First-principles data

Within GGA-PBE, LuYOsMg (F4̄3m) is found to have a density of states N(E) averaged over approximately EF ± 0.2 eV of 0.629 states/eV per atom and a mean Fermi velocity ⟨vF⟩ of 4.321 10⁵ m/s.

Nb₂CN (P3̄m1) was studied in GGA-PBEsol, where its density of states N(E) averaged over approximately EF ± 0.2 eV equals 0.417 states/eV per atom.

Within r²SCAN, KAlRu2O6 (Imm2) (remark: doubtful: the average over energy may be far from the value at the Fermi level itself, and can even change the other way) is found to have a density of states N(E) averaged over approximately EF ± 0.2 eV of 0.577 states/eV per atom.

Within GGA-PBE, Cu₄AgCl₅ (Immm) (remark: doubtful) is found to have a density of states N(E) averaged over approximately EF ± 0.2 eV of 0.046 states/eV per atom.

Within PBE+SOC, Ta2SiGe (Pmmm) is found to have a density of states N(E) averaged over approximately EF ± 0.2 eV of 0.437 states/eV per atom and a mean Fermi velocity ⟨vF⟩ of 7.394 10⁵ m/s.

Within AM05, Ta₂Nb₂CN₃ (P6̄m2) (biaxial ε∥ = +1.6%, (0001) plane) (remark: doubtful) is found to have a density of states N(E) averaged over approximately EF ± 0.2 eV of 0.394 states/eV per atom.

VWSe₂Te₂ (P3m1) was studied in DFT-LDA, where its density of states N(E) averaged over approximately EF ± 0.2 eV equals 0.334 states/eV per atom, its spin polarisation in the vicinity of the Fermi level equals -31.23 % and its maximum spin magnetic moment on a single atom equals 0.830 Bohr magnetons.

Within vdW-DF, SrTi2SnS6 (P4/mmm) (at 2 GPa) is found to have a density of states N(E) averaged over approximately EF ± 0.2 eV of 0.284 states/eV per atom.